DFT results

r2SCAN+rVV10 gives an O atom (in a molecule with no bond to the surface; bonded to C and Hf; accepting an H bond from O) of intact adsorbed Hf(MeCp)2Me(OMe) on a-SiO2 (4.1 OH/nm²) (θ = 0.69 nm⁻²) (remark: one small patch, and a learned potential made the glass; the surface is metastable, as it has a lower form) a r(O-C) of 1.42 Å, a r(O-Hf) of 2.01 Å, a H···A hydrogen-bond length (accepted from O) of 1.57 Å and a Δz above the uppermost heavy atom of the adsorbate-free surface of 1.2 Å.